First-principles data

In the lab, TiN (Fm-3m) shows a cohesive energy of 6.63 eV per atom (cubic, atomization energy from thermochemical data at 298 K). Within the RPA on formation and cohesion (on r2SCAN's orbitals), TiN (titanium nitride) is found to have an E_coh (RPA) of 6.45 eV per atom.
Within the RPA on formation and cohesion (on r2SCAN's orbitals), Ti4Ge3 (titanium germanide) (I-43d, cubic) is found to have an E_coh (RPA) of 4.91 eV per atom.